Simulation summary

| Crystal | Space group | System | Theory | Remark | Result |
|---|---|---|---|---|---|
| cubic zinc(II) sulfide | - | zinc-site vacancy (V_Zn), in its lowest form at each charge | r²SCAN | not checked against measurements | lowest principal value of the force dipole tensor at defect charge q = 0 (positive when it dilates the crystal) -4.4 eV; intermediate principal elastic dipole component, charge 0 (sign convention: positive = expansive) 1.6 eV; highest principal component of the elastic dipole tensor, P_max (charge state 0, positive for expansion of the host) 3.6 eV |
| diamond cubic Si | Fd-3m | interstitial Hf, charge +1, spin 3/2, about Td symmetry, nucleus: Si with 4 Si at 2.34 to 2.46 Å and 1 Hf at 2.80 Å, 2.8 Å from the atom with the most spin, mean of 6 alike | HSE06 | - | ∫(ρ↑ − ρ↓) dV over the atom's Voronoi cell 0.151 electrons; net s-electron spin within the atom's projector augmented-wave sphere 0.001 electrons; Np↑ − Np↓ in the atom's PAW sphere 0.037 electrons; d-orbital spin population in the atom's PAW sphere 0.004 electrons |
| gaseous OsCl4 | - | name: osmium tetrachloride | binary-encounter-Bethe (BEB) theory on Hartree-Fock orbitals with an ωB97M-V threshold | not checked against measurements; Hartree-Fock's electronic state may differ from DFT's; a ground state's spin is unsure | total electron-impact ionization cross section at 100 eV 15.8 Å²; total electron-impact ionization cross section at 200 eV 12.4 Å²; total electron-impact ionization cross section at 500 eV 7.25 Å²; total electron-impact ionization cross section at 1000 eV 4.38 Å² |
| scandium trialuminide | No. 221 | iodine hopping between interstitial positions, at rest I takes a site of Al and pushes that atom out | RPBE on rescaled r²SCAN geometries | not checked against measurements; the small cell strains the interstitial, raising its energy; the small cell strains the saddle, raising its energy | classical energy barrier to three-dimensional migration (no ZPE) 1.19 eV; ZPE-corrected 3D migration barrier (ZPE from r2SCAN) 1.19 eV |
| β-Si3N4(0001) with 6.0 OH and 6.0 NH per nm² | - | reaction O-H* + Ru(cymene)(chd) → O-Ru(chd)(cymene·H)* (Ru(cymene)(chd) = (1,3-cyclohexadiene)(p-cymene)ruthenium), 1.50 nm² cell | optB88-vdW//r²SCAN+rVV10 | r2SCAN+rVV10 missed its lab check on barriers; a lower path may exist; the saddle may be that of another motion; the slab has a lower form | Ea from the adsorbed state 1.48 eV; transition-state level, with the zero of energy at the separated reactants 0.45 eV |
| transition state for the gas-phase protolysis reaction MoOCl₄ + HI → MoOCl₃I + HCl | - | singlet path | ωB97X-D3(BJ) | - | interatomic distance R(H-Cl) of the incipient bond 1.89 angstrom; Mayer bond order of the incipient H···Cl bond 0.19 |
| non-crystalline In–Ga–Zn oxide with [In]:[Ga]:[Zn] = 2:2:1 | - | 98 O atoms, defect-free, quenched sample 4 | LAK on r²SCAN geometries | such values missed their lab check; a learned potential made the glass | average magnitude of the ¹⁷O quadrupole coupling constant C_Q over all O atoms 3.77 MHz; average absolute ¹⁷O NQCC (C_Q) across the 61 sites bonded to 3 metal cations 4.44 MHz; average absolute ¹⁷O NQCC (C_Q) across the 37 sites bonded to 4 metal cations 2.67 MHz |
| non-crystalline In–Ga–Zn oxide with [In]:[Ga]:[Zn] = 5:1:6 | - | Ga atom (neighbours O at 1.84, 1.85 and 1.87 Å; H at 1.64 Å; nearest metal Zn at 3.01 Å; 1.64 Å from the defect) at an O vacancy holding two H (charge +2; as one H on metal and a hydroxyl; the missing O was bonded to 1 In, 1 Ga and 1 Zn; nearest metals Zn at 1.7 Å, Ga at 2.0 Å, In at 2.8 Å, Zn at 3.3 Å and Zn at 3.3 Å) | r²SCAN ΔSCF | not checked against measurements; a learned potential made the glass; without the cell's charged background, about 0.2 eV higher per unit of positive charge | Ga 2p core-level shift (CLS) from the mean Ga binding energy in the pristine film 0.27 eV |
| one Ga atom on a free-standing trigonal-prismatic (1H) MoS₂ monolayer missing two adjacent S atoms from its upper face | - | at the transition state for passing through | r²SCAN+rVV10 | - | z (mid-plane of the sheet = 0) 0.13 angstrom; net Bader charge of Ga 0.32 e; Hirshfeld spin moment of Ga 0.04 μB; N↑ − N↓ 1 μB; distance of closest approach between Ga and S atoms 2.35 angstrom; distance of closest approach between Ga and Mo atoms 2.41 angstrom |
| Nb(CH₃)₂ on the Si-terminated (101̄2) surface of NbSi₂ | - | - | rev-vdW-DF2 | a bond is so stretched that an adsorbate may be little more than its pieces | shortest Nb-Si distance (adsorbate Nb, surface Si) 2.52 angstrom; minimum Nb(ads)-Nb(surf) bond distance 2.78 angstrom; shortest C-Si distance (adsorbate C, surface Si) 1.94 angstrom; shortest C-Nb distance (adsorbate C, surface Nb) 2.56 angstrom; r_max(C–H), adsorbate-internal bonds 1.12 angstrom; d_Nb–C of the adsorbed species 2.30 angstrom |
| bare W(110) | - | reaction SiH3(NiPr2) → SiH2(NiPr2)* + H* (SiH3(NiPr2) = (diisopropylamino)silane) at a full inhibitor layer of (dimethylamino)trimethylsilane (bound by SiMe3(NMe2) → SiC5H14N* + ½ H2; 2.0 per nm²), 1.48 nm² cell, gas at 10 Pa | transition-state theory on optB88-vdW//r²SCAN+rVV10 | not checked against measurements; an unconfirmed saddle; other bonds change too; the inhibitors move aside, over an unknown barrier; with estimated vibrations | common logarithm of the net per-site reaction rate in s⁻¹ at 150 °C, competition from other reactions ignored 4.3; common logarithm of the net per-site reaction rate in s⁻¹ at 250 °C, competition from other reactions ignored 4.3; common logarithm of the net per-site reaction rate in s⁻¹ at 350 °C, competition from other reactions ignored 4.3 |
| an N dangling bond (backed by two Si) near the interface of Si3N4 on Si(111) | - | 0.8 Å into the amorphous Si3N4 from interface 1, Fermi level at the VBM of Si, against H2 molecules | r²SCAN | one site in one model; not checked against measurements | defect formation energy at charge 0, measured from the H-passivated configuration of the site 1.84 eV; defect formation energy at charge -1, measured from the H-passivated configuration of the site 1.96 eV |
| gaseous Mg(iPr-amd)2 | - | name: bis(N,N'-diisopropylacetamidinato)magnesium | binary-encounter-Bethe (BEB) theory on Hartree-Fock orbitals with an ωB97M-V threshold | not checked against measurements | maximum total ionisation cross section by electron impact 50.9 Å²; electron energy at the ionization cross section maximum 76 eV |
| BaAg2As2 | I4/mmm | r2SCAN structure | LAK | - | resistivity–mean free path product for transport along a, constant-λ approximation 71.0 ×10⁻¹⁶ Ω m²; product of bulk resistivity and electron mean free path for current along c, with constant mean free path 37.4 ×10⁻¹⁶ Ω m²; resistivity × mean free path (constant MFP, based on direction-averaged conductivity) 54.6 ×10⁻¹⁶ Ω m² |
| bare α-Al2O3(0001) | - | I atom (bonded to Hf, and to Al of the surface; one of 3 alike) of intact adsorbed HfI4, coverage 0.73 per nm² | r²SCAN ΔSCF on r²SCAN+rVV10 geometries | not checked against measurements; at best metastable, as a reacted form is lower | I 3d5/2 core-level shift (CLS) from the line of I bound to Hf in gas-phase HfI₄ -1.38 eV; I 3d5/2 CLS in the initial-state approximation, relative to I bonded to Hf in isolated HfI₄ molecules -0.59 eV; final-state component ΔE_final of the I 3d5/2 shift from I bonded to Hf in HfI₄ gas -0.79 eV |
| gaseous Y(SH)2 | - | name: bis(sulfanyl)yttrium | r²SCAN-D4//ωB97X-D3(BJ) | not checked against measurements | vertical ionization potential 6.31 eV; adiabatic ionization potential 6.08 eV; vertical electron affinity 1.15 eV; adiabatic electron affinity 1.24 eV; anion vertical electron detachment energy (VEDE) 1.28 eV |
| tetragonal P42/nmc ZrO₂ with Fe substituting 6.25% of the cation sites and charge-compensating vacancies on 1.56% of the O sites | - | stress-free, one quasi-random Zr30Fe2O63 cell | LDA | not checked against measurements; the cell is held, and may deform if free | ε∞ (mean) 5.74 |
| N on O's site in amorphous In-Ga-Zn oxide (In:Ga:Zn = 2:1:1) | - | at an O site originally bonded to Ga at 1.84 Å, Zn at 1.86 Å, In at 2.14 Å | DD-PBE0 | a learned potential made the glass; not checked against measurements, and a related check on crystals missed; a single hole may be bound too weakly; one site in one model; includes a lasting rearrangement of the glass | (+/0) thermodynamic transition level below the conduction band edge 0.47 eV; (+/0) thermodynamic transition level above the valence band edge 2.77 eV |
| thermal ALD of RuSi on Ru/Si-terminated CsCl-type RuSi(110) from RuCp2, then SiH4 | - | doses: 10 Pa for 2 s then 100 Pa for 10 s, with 5 s purges | a mean-field microkinetic model on optB88-vdW//rev-vdW-DF2 (worse than guessing on published processes) | this model missed its lab check; growth from the precursor alone may be false; the model has no sink for the precursor's carbon, so any that stays limits growth; no growth of RuSi, with solid SiC favoured; that may be false, as this functional puts deposition too far uphill | net Ru deposition per ALD cycle at 100 °C 0.00 atoms/nm²; net Si deposition per ALD cycle at 100 °C 0.00 atoms/nm²; net Ru deposition per ALD cycle at 200 °C 0.00 atoms/nm²; net Si deposition per ALD cycle at 200 °C 0.00 atoms/nm²; net Ru deposition per ALD cycle at 400 °C 0.00 atoms/nm²; net Si deposition per ALD cycle at 400 °C 0.00 atoms/nm² |
| InPdY | No. 189 | r2SCAN structure | LAK + Boltzmann transport with a constant mean free path | not checked against measurements | transverse orbital magnetoresistance Δρ/ρ at Bλ = 100 T nm (averaged over three axes) 2.9 %; transverse orbital magnetoresistance Δρ/ρ at Bλ = 1000 T nm (averaged over three axes) 57 %; longitudinal orbital MR (three-axis average, field × mean free path = 100 T nm) 1.3 %; longitudinal orbital MR (three-axis average, field × mean free path = 1000 T nm) 19 % |
| non-crystalline In–Ga–Zn oxide with [In]:[Ga]:[Zn] = 4:1:1 | - | O atom (bonded to 3 In and 1 Zn; 3.17 Å from the defect) at an O vacancy holding two H (charge +2; as one H on metal and a hydroxyl; the missing O was bonded to 4 In; nearest metals In at 2.1 Å, In at 2.2 Å, In at 2.3 Å, In at 2.7 Å and In at 3.6 Å) | LAK on r²SCAN geometries | such values missed their lab check; a learned potential made the glass; includes a lasting rearrangement of the glass | C_Q(¹⁷O) 2.52 MHz |
| carborundum | No. 186 | silicon occupying the carbon site at a single Shockley fault with (3,1) stacking on the (0001) plane, 4H polytype, Zhdanov numbers counted towards the Si face, charge 0, relative to its cubic site in the bulk | r²SCAN (VASP) | not checked against measurements | E_seg (cubic stacking, 0.9 Å from the fault midplane toward the cation face) 0.007 eV; E_site (cubic stacking, 1.6 Å from the fault midplane toward the anion face) 0.025 eV; site energy ΔE in a hexagonal (h) stacking environment, 3.5 Å from the centre of the planar defect towards the cation-terminated face 0.019 eV; E_site (hexagonal stacking, 4.1 Å from the fault midplane toward the anion face) 0.036 eV; E_site (hexagonal stacking, 14.2 Å from the fault midplane toward the anion face) 0.041 eV |
| non-crystalline In–Ga–Zn oxide with [In]:[Ga]:[Zn] = 3:2:1 | - | Zn atom (neighbours O at 1.95, 1.97, 1.98 and 2.03 Å; H at 1.67 Å; nearest metal In at 3.04 Å; 1.67 Å from the defect) at interstitial H (charge 0; as H on metal; nearest metals Zn at 1.7 Å, Zn at 2.3 Å, Ga at 2.9 Å, Ga at 3.2 Å and Ga at 3.3 Å) | LAK on r²SCAN geometries | a learned potential made the glass; the structure isn't a minimum in HSE06; the isotropic part lacks core polarization; this form is never the stable one in HSE06 | A_iso(⁶⁷Zn) -31.1 MHz; ⁶⁷Zn hyperfine tensor eigenvalue closest to zero -2.6 MHz; ⁶⁷Zn hyperfine principal value (intermediate in magnitude) -32.4 MHz; principal ⁶⁷Zn HFCC (largest in magnitude) -58.3 MHz |
| one Ti adatom on freestanding intact graphene with the in-plane lattice expanded by 6% biaxially | - | where it lands, in a periodic sheet of 72 atoms | r²SCAN+rVV10 | - | work function on the side with the atom 3.45 eV |